Simulation summary

PBEsol gives Mo-doped Σ9 (114)[1-10] symmetric tilt grain boundary of fcc Ir (one segregated atom for every 1.25 nm² of boundary) (remark: the same calculation in r2SCAN missed its lab check) a solute binding energy at the most stable site relative to a substitutional site in bulk Ir, negative if bound of -0.41 eV.